First-principles data

RPBE//rev-vdW-DF2 gives the reaction SiCl4* → SiCl3* + Cl* on Co/Si-terminated CoSi(100) precovered with 1.9 (EtCp) per nm² (1.56 nm² cell) (remark: DFT didn't follow the whole path; the reactant is unbound in this method, so this means little) a forward activation barrier from the adsorbed reactant of 0.75 eV. rev-vdW-DF2 gives the reaction Ru(C2H5)Cp(CO)2* → Ru(C2H5)(CO)2* + (Cp)* on Ru(0001) precovered with 3.1 C2H5 per nm² (1.59 nm² cell) (remark: this method missed its lab check on clean surfaces' barriers; the barrier may be too high, as the path starts above the reactants' lowest state; the path may rise further; only an estimate, as no saddle converged) a forward activation barrier from the adsorbed reactant of 0.78 eV. RPBE//rev-vdW-DF2 predicts that the reaction AlH(CH3)2* → AlH(CH3)* + CH3* on Al-terminated θ-CuAl2(001) precovered with 2.2 dmap per nm² (1.83 nm² cell, dmap: 1-dimethylamino-2-propoxide) (remark: the layer rearranges into a higher form than its reference, and a lower one may exist; the surface itself rearranges) has a forward activation barrier from the adsorbed reactant of 1.43 eV. RPBE//rev-vdW-DF2 predicts that the surface step SiH3N(C(CH3)(NCH(CH3)2))(CH(CH3)2)* → H* + SiH2N(C(CH3)(NCH(CH3)2))(CH(CH3)2)* on Ni/Si-terminated NiSi (010) (cell setting b < a < c) (remark: a lower, chelated state may have been missed; may include a sideways shift of the top layer, which this method favours) has a forward activation barrier from the adsorbed reactant of 0.02 eV. RPBE//rev-vdW-DF2 gives the reaction AlH3(N(CH3)3)* → AlH2(N(CH3)3)* + H* on Al-terminated RuAl(100) precovered with 2.5 Me-amd per nm² (1.61 nm² cell, Me-amd: N,N'-dimethylacetamidinate) a forward activation barrier from the adsorbed reactant of 0.87 eV. optB88-vdW//rev-vdW-DF2 gives the cleavage of adsorbed SiBr2N(CH3)2 into adsorbed SiBrN(CH3)2 and one Br adatom on the Si-terminated (021) face of TiSi2 in the C49 structure (lattice constants ordered a < c < b) (remark: the same calculation in rev-vdW-DF2 missed its lab check) a forward activation barrier from the adsorbed reactant of 0.10 eV. r2SCAN+rVV10//rev-vdW-DF2 gives the dissociation of SiH3N(CH3)2* into SiH2N(CH3)2* and H* on the Si-terminated Mo3Si(110) surface precovered with 8.9 Si atoms/nm² (slab cell with a surface area of 1.35 nm²) (remark: the same calculation in rev-vdW-DF2 missed its lab check on clean surfaces' barriers) a forward activation barrier from the adsorbed reactant of 0.42 eV and an apparent activation barrier, referenced to the gas-phase reactant of -0.73 eV. rev-vdW-DF2 predicts that the loss of one F atom from adsorbed SiHF2 to the Ir(100) surface, leaving SiHF* and F* (remark: this method missed its lab check; only an estimate, as no saddle converged; further bonds break past the saddle) has a forward activation barrier from the adsorbed reactant of 0.66 eV. RPBE//rev-vdW-DF2 gives *AlHCl → *AlH + *Cl on Ni2Al3(10-11) (Al-terminated) a forward activation barrier from the adsorbed reactant of 0.39 eV. RPBE//rev-vdW-DF2 predicts that the reaction AlHCl2* → AlHCl* + Cl* on Co(0001) (remark: a bond is so stretched that an adsorbate may be little more than its pieces; the saddle has no imaginary mode on a rigid slab) has a forward activation barrier from the adsorbed reactant of 0.04 eV. optB88-vdW//rev-vdW-DF2 predicts that the reaction HF* → F* + H* on Si-terminated HfSi(210) (axes b < c < a) (remark: the same calculation in rev-vdW-DF2 missed its lab check) has a forward activation barrier from the adsorbed reactant of 0.03 eV and an apparent activation barrier, referenced to the gas-phase reactant of -0.62 eV. RPBE//rev-vdW-DF2 predicts that the reaction Al(CH3CH(CH2)CH3)3* → Al(CH3CH(CH2)CH3)2* + CH3CH(CH2)CH3* on Al/Ni-terminated NiAl(110) precovered with 1.8 CH3CH(CH2)CH3 per nm² (slab cell with a surface area of 1.64 nm²) (remark: an adsorbed state may be short-lived; the reactant is unbound in this method, so this means little) has a forward activation barrier from the adsorbed reactant of 0.19 eV. r2SCAN+rVV10//rev-vdW-DF2 gives the reaction CH3CH(CH3)OH* → CH3C(CH3)OH* + H* on Rh(111) precovered with 3.0 CH2CHCH2 per nm² (1.01 nm² cell) (remark: the same calculation in rev-vdW-DF2 missed its lab check on clean surfaces' barriers; the slab's lower magnetic state isn't used) a forward activation barrier from the adsorbed reactant of 0.96 eV and an apparent activation barrier, referenced to the gas-phase reactant of 0.16 eV. r2SCAN+rVV10//rev-vdW-DF2 predicts that the reaction SiCl4* → SiCl3* + Cl* on Si-terminated PtSi(011) (axes b < a < c) precovered with 5.7 Cl per nm² (slab cell with a surface area of 1.58 nm²) (remark: the same calculation in rev-vdW-DF2 missed its lab check on clean surfaces' barriers; the surface itself rearranges; the barrier may be too high, as the path starts above the reactants' lowest state; the saddle has no imaginary mode on a rigid slab; the layer rearranges into a higher form than its reference, and a lower one may exist) has a forward activation barrier from the adsorbed reactant of 2.27 eV. RPBE//rev-vdW-DF2 predicts that the reaction Ti(N(CH3)2)2(NH3)Cl2* → Ti(N(CH3)2)2(NH3)Cl* + Cl* on N/Ti-terminated TiN(100) has a forward activation barrier from the adsorbed reactant of 0.87 eV. r2SCAN+rVV10//rev-vdW-DF2 gives the reaction Mo((CH3)3CN)2(N(CH3)2)2* → Mo((CH3)3CN)2(CH3NCH2)(N(CH3)2)* + H* on Mo(321) precovered with 5.4 Si per nm² (1.67 nm² cell) (remark: the same calculation in rev-vdW-DF2 missed its lab check on clean surfaces' barriers) a forward activation barrier from the adsorbed reactant of 0.64 eV and an apparent activation barrier, referenced to the gas-phase reactant of -2.71 eV.